Simulation summary

Task: estimate the LAK on r2SCAN geometries result for a Ga atom (bonded to 4 O; 3.64 Å from the defect) at an O vacancy with one H 4.0 Å away (charge -1; as H on metal; the missing O was bonded to 2 Ga and 2 Zn; the metals nearest to the vacant site are Ga at 1.3 Å, Zn at 1.8 Å, Zn at 2.1 Å, Zn at 3.2 Å and Zn at 3.4 Å) in amorphous Ga-Zn-O with Ga:Zn = 1:1 (remark: such values missed their lab check; a learned potential made the glass; metals trap two of the electrons).
Answer: NQCC C_Q for Ga-71 -17.1 MHz

Q: What does DFT-r2SCAN give for a Ga atom (neighbours O at 1.82, 1.85, 1.89 and 1.92 Å; nearest metal Zn at 2.63 Å; 2.88 Å from the defect) at interstitial H (charge +1; as a hydroxyl; nearest metals Ga at 2.4 Å, Ga at 2.4 Å, Ga at 2.6 Å, Ga at 2.9 Å and Ga at 2.9 Å) in amorphous Ga-Zn-O with Ga:Zn = 2:1 (remark: such values missed their lab check; a learned potential made the glass; includes a lasting rearrangement of the glass; the sign means little, as η is near 1)?
A: The NQCC C_Q for Ga-71 is -23.9 MHz and the electric-field-gradient (EFG) asymmetry η is 0.99.

Q: What does DFT-r2SCAN give for a Ga atom (bonded to 4 O; 3.98 Å from the defect) at an O vacancy (charge 0; the missing O was bonded to 3 Ga; nearest metals Ga at 1.5 Å, Ga at 1.6 Å, Ga at 2.1 Å, Ga at 3.6 Å and Ga at 3.7 Å) in amorphous Ga-Zn oxide (Ga:Zn = 5:1) (remark: such values missed their lab check; a learned potential made the glass)?
A: The NQCC C_Q for Ga-71 is -13.9 MHz and the electric-field-gradient (EFG) asymmetry η is 0.84.

Q: What does DFT-r2SCAN give for a Ga atom (bonded to 4 O; to 5 O without the defect; 2.19 Å from the defect) at an O vacancy with one H 3.0 Å away (charge -1; as H on metal; the missing O was bonded to 3 Ga; the metals nearest to the vacant site are Ga at 1.4 Å, Ga at 1.7 Å, Ga at 2.2 Å, Ga at 3.5 Å and Ga at 3.5 Å) in amorphous In-Ga oxide (In:Ga = 1:5) (remark: such values missed their lab check; a learned potential made the glass; metals trap two of the electrons, and in HSE06 such forms are almost never as stable as charge +1; includes a lasting rearrangement of the glass)?
A: The NQCC C_Q for Ga-71 is 16.4 MHz and the electric-field-gradient (EFG) asymmetry η is 0.74.

Q: What does r2SCAN with semicore states give for a Ga atom (bonded to 5 O at 1.84 to 2.22 Å) in amorphous In-Ga-O with In:Ga = 1:2 (no defects, quench #5) (remark: such values missed their lab check; a learned potential made the glass)?
A: The NQCC C_Q for Ga-71 is -20.5 MHz.

Task: estimate the DFT-r2SCAN result for a Ga atom (bonded to 4 O; to 5 O without the defect; 2.71 Å from the defect) at an O vacancy (charge 0; the missing O was bonded to 1 In and 2 Ga; nearest metals In at 1.8 Å, Ga at 1.8 Å, Ga at 2.7 Å, Ga at 3.0 Å and In at 3.6 Å) in amorphous In-Ga oxide (In:Ga = 2:1) (remark: such values missed their lab check; a learned potential made the glass; the structure isn't a minimum in HSE06; it may ionize in a larger cell).
Answer: NQCC C_Q for Ga-71 -30.9 MHz and electric-field-gradient (EFG) asymmetry η 0.81

Q: What does LAK on r2SCAN geometries give for a Ga atom (bonded to 4 O; 3.60 Å from the defect) at an O vacancy (charge 0; the missing O was bonded to 3 In; nearest metals In at 1.4 Å, In at 2.1 Å, In at 2.2 Å, Ga at 3.1 Å and Zn at 3.3 Å) in amorphous 2:3:1 indium-gallium-zinc oxide (remark: such values missed their lab check; a learned potential made the glass)?
A: The NQCC C_Q for Ga-71 is -13.7 MHz.

Task: estimate the DFT-r2SCAN result for a Ga atom (bonded to 5 O; 2.47 Å from the defect) at interstitial H (charge +1; as a hydroxyl; nearest metals Ga at 2.4 Å, Ga at 2.5 Å, In at 2.6 Å, In at 2.6 Å and In at 2.7 Å) in amorphous In-Ga oxide (In:Ga = 1:1) (remark: such values missed their lab check; a learned potential made the glass).
Answer: NQCC C_Q for Ga-71 -22.0 MHz and electric-field-gradient (EFG) asymmetry η 0.53

Q: What does DFT-r2SCAN give for a Ga atom (bonded to 5 O; to 6 O without the defect; 3.35 Å from the defect) at interstitial H (charge -1; as a hydroxyl; nearest metals Ga at 2.4 Å, Ga at 2.5 Å, Ga at 2.6 Å, Ga at 3.0 Å and In at 3.1 Å) in amorphous 1:4:1 indium-gallium-zinc oxide (remark: such values missed their lab check; a learned potential made the glass; metals trap two of the electrons, and in HSE06 such forms are almost never as stable as charge +1)?
A: The NQCC C_Q for Ga-71 is 22.7 MHz and the electric-field-gradient (EFG) asymmetry η is 0.78.

Task: estimate the LAK on r2SCAN geometries result for a Ga atom (bonded to 4 O; 2.68 Å from the defect) at interstitial H (charge +1; as a hydroxyl; nearest metals Ga at 2.5 Å, Ga at 2.5 Å, Ga at 2.7 Å, Ga at 2.9 Å and Ga at 3.1 Å) in amorphous Ga2O3 (a-Ga2O3) (remark: such values missed their lab check; a learned potential made the glass).
Answer: NQCC C_Q for Ga-71 -18.8 MHz